Simulation summary

Within DFT (PBEsol), PbSi4Ge5 (I-4m2) (remark: doubtful: it includes the strain energy of another functional's geometry) is found to have an enthalpy of formation of 0.12 eV per atom.
Within MACE-MPA-0 (machine-learned potential), niobium zirconium titanium oxide (NbZr2TiO8) (C2/m) is found to have an enthalpy of formation of -3.16 eV per atom.
hafnium zirconium tungsten carbide (HfZr3WC5) (R3m) was studied in vdW-DF-cx (remark: doubtful: it includes the strain energy of another functional's geometry), where its enthalpy of formation equals -0.83 eV per atom.
indium aluminum telluride (InAlTe3) (P63/mmc) was studied in DFT (PBE), where its enthalpy of formation equals -0.19 eV per atom.
SiAs2CSe5 (P3m1) was studied in rev-vdW-DF2, where its enthalpy of formation equals 0.40 eV per atom.
Within MACE-MPA-0 (machine-learned potential), Ge1 O8 Ti3 (P2) is found to have an enthalpy of formation of -2.81 eV per atom.
K2PdCl4 (P4/mmm) was studied in TPSS (remark: doubtful: it includes the strain energy of another functional's geometry), where its enthalpy of formation equals -1.38 eV per atom. In experiments on it, the formation enthalpy is -1095 kJ/mol (298 K).
Ag2 Na1 P1 S4 (I-42m) was studied in PET-OMat-S (machine-learned potential), where its enthalpy of formation equals -0.44 eV per atom.
Within r2SCAN meta-GGA, monoclinic cobalt monogermanide (remark: doubtful: it includes the strain energy of another functional's geometry) is found to have an enthalpy of formation of -0.05 eV per atom.
Within DFT (PBE), PdPtGeSi (Pm) (remark: doubtful: it includes the strain energy of another functional's geometry) is found to have an enthalpy of formation of -0.52 eV per atom.
aluminum telluride (Al6Te7) (P21/m) was studied in DFT-LDA (remark: doubtful: it includes the strain energy of another functional's geometry), where its enthalpy of formation equals -0.29 eV per atom.
wurtzite zinc(II) oxide was studied in DFT-LDA, where its enthalpy of formation equals -1.64 eV per atom. When it is measured, the formation enthalpy is -348.3 kJ/mol (zincite, 298 K).
sodium bismuth oxide (NaBiO2) (P21/m) was studied in DFT (PBE), where its enthalpy of formation equals -1.23 eV per atom.
Within DFT (PBEsol), Sn3Ge3Si2 (P3m1) is found to have an enthalpy of formation of 0.09 eV per atom.
sodium lithium tantalum oxide (NaLiTa2O6) (Pmm2) was studied in SevenNet-0 (machine-learned potential), where its enthalpy of formation equals -2.68 eV per atom.
Within DFT (PBEsol), indium aluminum antimonide (InAlSb2) (R3m) is found to have an enthalpy of formation of -0.08 eV per atom.
Within revPBE, cobalt nickel silicide (Co3NiSi8) (Cmmm) is found to have an enthalpy of formation of -0.39 eV per atom.
magnesium metagermanate (R32) was studied in MACE-MPA-0+D3(BJ) (machine-learned potential), where its enthalpy of formation equals -2.33 eV per atom. In experiments on MgGeO3 (phase not stated), the formation enthalpy is -1208.3 kJ/mol, or -2.5046 eV/atom (298 K).
intermetallic TiMo3Co8 (P-4m2) was studied in MACE-MPA-0 (machine-learned potential), where its enthalpy of formation equals -0.03 eV per atom.
ZnSnO2 (P4mm) was studied in r2SCAN+D3(BJ), where its enthalpy of formation equals -1.26 eV per atom.
sodium manganese iron oxide (NaMn3Fe2O8) (R3m) was studied in PBE+U, where its enthalpy of formation equals -1.81 eV per atom.
lithium beryllium tin germanide (LiBe2SnGe) (P4/nmm) was studied in PET-OMAD-S (machine-learned potential), where its enthalpy of formation equals 0.06 eV per atom.
Within SevenNet-l3i5 (machine-learned potential), hafnium germanate (Cmmm) is found to have an enthalpy of formation of -2.52 eV per atom.
Within DFT-LDA, HfTa2NbC4 (Cm) (remark: doubtful: it includes the strain energy of another functional's geometry) is found to have an enthalpy of formation of -0.77 eV per atom.
InSc3O6 (Cm) was studied in DFT (PBE) (remark: doubtful: it includes the strain energy of another functional's geometry), where its enthalpy of formation equals -2.96 eV per atom.
rocksalt lanthanum nitride (Fm-3m) was studied in WC, where its enthalpy of formation equals -1.40 eV per atom. Experimentally, it has a formation enthalpy of -72 kcal/mol (298 K).
Within DFT (PBEsol), As1 Ca3 Cl3 (Pm-3m) is found to have an enthalpy of formation of -2.04 eV per atom.
Within PET-MAD-S 1.6 (machine-learned potential), intermetallic Th3Al2 (P4/mbm) is found to have an enthalpy of formation of -0.32 eV per atom.
Within DFT (PBE), hafnium zirconium titanium oxide (HfZrTi2O8) (Pmm2) (remark: doubtful: it includes the strain energy of another functional's geometry) is found to have an enthalpy of formation of -3.13 eV per atom.
Within DFT (PBE), C4 N2 Ta3 Ti3 (P4mm) is found to have an enthalpy of formation of -1.01 eV per atom.
intermetallic In5TlBi6 (P-4m2) was studied in DFT (PBEsol), where its enthalpy of formation equals -0.01 eV per atom.
C1 K1 N1 Te1 (Pbcm) was studied in PET-OMAD-S (machine-learned potential), where its enthalpy of formation equals -0.12 eV per atom.